With GGA-PBEsol, we obtain for NiRh2Mo3 (P-6m2) (remark: without LO-TO splitting) a top optical phonon of 246 cm⁻¹. With rVV10, we obtain for Sn3TiTe7S (Pm) a bulk modulus of 27 GPa. With rVV10, we obtain for W2ZrS6 (C2/m) a bulk modulus of 45 GPa. With r²SCAN, we obtain for AgRh (Pm-3m) a density of 11.18 g/cm³, a mean distance to the nearest neighbour of 2.730 Å, a lattice constant a of 3.152 Å and a mean distance from the Ag site to its 8 nearest neighbours of 2.730 Å. Calculations on Al2TeSe4 (I4/m) (-2% uniaxial strain along [110]) with GGA-PBEsol yield an energy relative to the unstrained cell of 1.282 meV/atom and a uniaxial stress, positive in tension of -0.837 GPa. With r²SCAN, we obtain for ordered CaS0.8Se0.2 (C2/m) a lowest optical phonon at the zone centre (negative if imaginary) of 105.5 cm⁻¹. With PET-OMat-S (machine-learned potential), we obtain for ordered Hf0.75Zr1.25S (Cm) a volume of 20 Å³ per atom. With MACE-MPA-0+D3(BJ) (machine-learned potential), we obtain for InGa2TeSe2 (P3m1) a lowest optical phonon at the zone centre (negative if imaginary) of 17.31 cm⁻¹. Calculations on HfBi2CaO6 (R3) (6 GPa) with r²SCAN yield a lattice constant a of 5.842 Å, a density of 8.664 g/cm³, a mean distance to the nearest neighbour of 2.139 Å and a mean distance from the Hf site to its 6 nearest neighbours of 2.086 Å. With SevenNet-0 (machine-learned potential), we obtain for RuMoBaAs2 (I-4m2) an elastic constant C44 of 17.52 GPa, a Poisson's ratio (Hill average) of 0.363, a longitudinal speed of sound in a polycrystal of 3.440 km/s, a transverse speed of sound in a polycrystal of 1.597 km/s and an elastic Debye temperature of 190.5 K. Calculations on GaCuAu (P3m1) with HSEsol yield a computed band gap of 0.0 eV. With GGA-PBEsol, we obtain for SnSr3Se4 (Cmmm) a transverse speed of sound in a polycrystal of 2.366 km/s and an elastic Debye temperature of 254.1 K. Calculations on HfSc2N3 (P-3m1) with PET-OMat-S (machine-learned potential) yield a bulk modulus of 215 GPa. Calculations on ZnRb2Cl4 (I4/mmm) with vdW-DF-cx yield a bulk modulus of 27 GPa. With HSE, we obtain for NbIrPb (F-43m) (on the lattice of NbIrSn) a computed band gap of 1.4 eV. Calculations on ordered RhCd0.5Hg1.5 (Cmmm) with GGA-PBEsol (remark: without LO-TO splitting) yield a top optical phonon of 168 cm⁻¹.